Q: What does DFT (r2SCAN) give for Sr5In4Sn in P4/mmm?
A: The ΔEf is -0.56 eV/atom.

Q: What does r²SCAN+U give for Ac₃AgCo₂O₉ in Cc?
A: The ΔEf is -2.34 eV/atom.

Task: estimate the DFT (r2SCAN) result for Rb₂KTl₃F₆ in C2/m.
Answer: ΔEf -2.36 eV/atom

Q: What does r²SCAN+U+rVV10 give for LiTi₂Br₈ in C2/m?
A: The ΔEf is -1.29 eV/atom.

Task: estimate the DFT (r2SCAN) result for CsTl₂BiF₆ in P2₁/c.
Answer: ΔEf -2.37 eV/atom

Q: What does DFT (r2SCAN) give for Mg₂Pd₂Al in C2/c?
A: The ΔEf is -0.63 eV/atom.

Q: What does r²SCAN+rVV10 give for RbTlThCl₆ in P-31c?
A: The ΔEf is -2.19 eV/atom.

Task: estimate the DFT (r2SCAN) result for K2CdBe2S4 in C2/m.
Answer: ΔEf -1.17 eV/atom

Q: What does r²SCAN+rVV10 give for TlUSeS₂ in Pmmn?
A: The ΔEf is -1.17 eV/atom.

Task: estimate the r²SCAN+rVV10 result for Rb₈AuI₄Cl₃ in R-3m.
Answer: ΔEf -1.71 eV/atom

Task: estimate the r²SCAN+rVV10 result for C₄H₄O₂ in P2₁.
Answer: ΔEf -0.28 eV/atom

Task: estimate the DFT (r2SCAN) result for MgZn2Ga2 in I4/mmm.
Answer: ΔEf -0.04 eV/atom

Task: estimate the DFT (r2SCAN) result for Sc₂AuAl in P4/mmm.
Answer: ΔEf -0.64 eV/atom

Task: estimate the DFT (r2SCAN) result for Pd₂IrTe₂ in Ibam.
Answer: ΔEf -0.26 eV/atom

Q: What does DFT (r2SCAN) give for Ti₄GeSi₃ in P2₁/m?
A: The ΔEf is -0.75 eV/atom.

Task: estimate the DFT (r2SCAN) result for Cs₃AlO₃ in P2₁/c.
Answer: ΔEf -2.09 eV/atom

Task: estimate the DFT (r2SCAN) result for YbNi3Ga2 in P6/mmm.
Answer: ΔEf -0.51 eV/atom

Q: What does DFT (r2SCAN) give for WMoMn₄ in F-43m?
A: The ΔEf is 0.14 eV/atom.

Task: estimate the DFT (r2SCAN) result for La₅Sn₂As in I4/mcm.
Answer: ΔEf -0.89 eV/atom

Task: estimate the r²SCAN+rVV10 result for C₁₆H₂₈N₁₀O₁₀Zn in P-1.
Answer: ΔEf -0.43 eV/atom

Task: estimate the r²SCAN+rVV10 result for GaNb₄Te₈ in R3m.
Answer: ΔEf -0.54 eV/atom

Task: estimate the r²SCAN+rVV10 result for Sr₃Bi₂O in Cmcm.
Answer: ΔEf -1.66 eV/atom

Task: estimate the DFT (r2SCAN) result for CaIrBN in P4/nmm.
Answer: ΔEf -0.96 eV/atom

Q: What does r²SCAN+rVV10 give for C9H16CuN2O7 in P-1?
A: The ΔEf is -0.55 eV/atom.